| crystal | case | theory | d_min(Sr–O_carboxyl) [Å] | maximum Sr–O(carboxyl) bond distance [Å] | length of the Sr–OH bond to the ligand's alcohol group [Å] | Sr–O distance to the hydroxido ligand [Å] | r_min(Sr–O_water) [Å] | longest Sr–O(H2O) bond [Å] |
|---|---|---|---|---|---|---|---|---|
| aqueous species Sr(C6H5O7)(OH)(H2O)4²⁻ | distorted square antiprismatic, singlet, ligand bound by 1 alcohol OH and 2 carboxyl O, protonated at coordinated alcohol O; ligand, in any protonation state: citrate | B3LYP-D4/C-PCM with no outer waters | 2.525 | 2.582 | 2.567 | 2.565 | 2.646 | 2.747 |